| crystal | system | functional | remark | quadrupole coupling C_Q of ¹¹⁵In [MHz] |
|---|---|---|---|---|
| indium zinc oxide (amorphous, 5 In per 1 Zn) | In atom (bonded to 6 O at 2.15 to 2.33 Å), quenched sample no. 6, free of defects | r2SCAN with semicore states | such values missed their lab check, which had only other elements; a learned potential made the glass | 100 |
| indium zinc oxide (amorphous, 2 In per 1 Zn) | In atom (bonded to 5 O; to 6 O without the defect; 3.94 Å from the defect) at interstitial H (charge -1; as a hydroxyl; nearest metals In at 2.4 Å, In at 2.6 Å, Zn at 2.7 Å, Zn at 2.7 Å and In at 2.8 Å) | LAK on r2SCAN geometries | such values missed their lab check, which had only other elements; a learned potential made the glass; it may ionize in a larger cell; metals trap two of the electrons, and in HSE06 such forms are almost never as stable as charge +1 | 264 |
| amorphous 2:1:3 indium-gallium-zinc oxide | In atom (bonded to 5 O; to 6 O without the defect; 2.36 Å from the defect) at an O vacancy holding one H (charge -1; as H on metal; the missing O was bonded to 2 In and 2 Zn; nearest metals Zn at 1.8 Å, Zn at 1.9 Å, In at 2.4 Å, In at 3.1 Å and Zn at 3.5 Å) | LAK on r2SCAN geometries | such values missed their lab check, which had only other elements; a learned potential made the glass; the structure isn't a minimum in HSE06; it may ionize in a larger cell; metals trap two of the electrons, and in HSE06 such forms are almost never as stable as charge +1; the sign means little, as η is near 1 | 197 |
| amorphous In-Ga oxide (In:Ga = 3:1) | In atom (bonded to 6 O; 3.50 Å from the defect) at an O vacancy (charge 0; the missing O was bonded to 4 In; nearest metals In at 1.8 Å, In at 2.0 Å, In at 2.4 Å, In at 2.6 Å and In at 3.3 Å) | LAK on r2SCAN geometries | such values missed their lab check, which had only other elements; a learned potential made the glass; it may ionize in a larger cell | -146 |